Computed values

K2AgClF6 (P-1, #2) was studied in r²SCAN shifted to the HSE06 gap, where its principal index of refraction at λ = 589 nm with vibration direction 22° from c equals 1.45, its refractive index n at 42° from [100] (λ = 589 nm) equals 1.58 and its principal refractive index at 589 nm (10° from b) equals 1.73.

PbCd2HfO6 (R3, #146) was studied in r²SCAN shifted to the HSE06 gap, where its ordinary-ray index of refraction at a wavelength of 589 nm equals 2.26 and its n (E ∥ c, λ = 589 nm) equals 2.20.

SrTm2O4 (Pnma, #62) was studied in r²SCAN shifted to the HSE06 gap, where its real part of the refractive index for E ∥ a at 589 nm equals 1.91, its real part of the refractive index for E ∥ b at 589 nm equals 1.94 and its n (E ∥ c, λ = 589 nm) equals 1.93.

Within r²SCAN+U shifted to the HSE06 gap, RaCoO2Br (Cmcm) is found to have a real part of the refractive index for E ∥ a at 589 nm of 1.93, a real part of the refractive index for E ∥ b at 589 nm of 1.73 and a n (E ∥ c, λ = 589 nm) of 2.01.

Within r²SCAN shifted to the HSE06 gap, RbSbO(OH)4 (P-1, #2) is found to have a refractive index at 589 nm for light polarized almost perpendicular to the bc plane of 1.62, a principal refractive index at 589 nm (8° from b) of 1.63 and a principal index of refraction at λ = 589 nm with vibration direction 5° from c of 1.64.

Within r²SCAN+rVV10 shifted to the HSE06 gap, HgIBr (Cmc2_1, #36) is found to have a real part of the refractive index for E ∥ a at 589 nm of 2.09, a real part of the refractive index for E ∥ b at 589 nm of 2.44 and a n (E ∥ c, λ = 589 nm) of 2.40.

Cs2HgBr4 (P2_1/c, #14) was studied in r²SCAN+rVV10 shifted to the HSE06 gap, where its principal index of refraction at λ = 589 nm with vibration direction 14° from c equals 1.85, its refractive index n at 41° from [100] (λ = 589 nm) equals 1.86 and its real part of the refractive index for E ∥ b at 589 nm equals 1.89.

Within r²SCAN+U shifted to the HSE06 gap, Sr4FeNbO8 (Cmmm) is found to have a real part of the refractive index for E ∥ a at 589 nm of 2.07, a real part of the refractive index for E ∥ b at 589 nm of 2.10 and a n (E ∥ c, λ = 589 nm) of 2.07.